DFT results

CaRhCu4 in No. 216; PBEsol; bulk modulus B: 128 GPa
AgRhTe2 in No. 166; MACE-MPA-0 (machine-learned potential); bulk modulus B: 62 GPa
AgSnSb in No. 216; PBEsol; bulk modulus B: 68 GPa
RbCsSc2Te4 in P-6m2; LDA; bulk modulus B: 36 GPa
Rb2Cs2OBr2 in I4/mmm; MACE-MPA-0 (machine-learned potential); bulk modulus B: 13 GPa
CdHg2Cu2Te5 in No. 160; PET-OMAD-S (machine-learned potential); bulk modulus B: 46 GPa
Mg3HgZn2S2Se4 in No. 1; PBEsol; bulk modulus B: 56 GPa
BaSrSnS4 in No. 40; PBEsol; bulk modulus B: 32 GPa